Simulation summary

SSeSr6Te4 [C2/m, no. 12]; HSE03 (remark: doubtful: it includes the strain energy of another functional's geometry); E_mix (ref. Sr3SeTe2 and Sr3STe2, both P-3m1) 1.130 meV/atom